DFT-PBEsol gives the vanadium niobium oxide VNbO4 in No. 65 a magnetization M of 0.30 μB per atom.

HSE06@PBE gives SrPbZr2O6 in Pmm2 (-3.6% uniaxial strain along [010], other dimensions held) (remark: doubtful: the step to a band edge, which was taken from another method's bands, may not hold here) a theoretical band gap of 4.89 eV.

DFT-PBE gives In2Ga2SeTe3 in No. 42 (-0.75% biaxial strain in the (001) plane) a V/N of 30.3 Å^3/atom.

DFT-r2SCAN predicts that the titanium platinum nickel germanide Ti2PtNiGe2 in No. 115 has a hole eff. mass (directional harmonic avg.) of 0.699 m₀.